Calculated properties

Formula	Symmetry	Theory	N(E) within ~0.2 eV of EF [states/eV per atom]
Ta2WGeSi5	C2	DFT-r2SCAN	0.223